Formula, Symmetry, Method, Volume per atom [Å³/atom]
ordered MoS0.25Te1.75, "P3m1, trigonal", BEEF-vdW, 25.8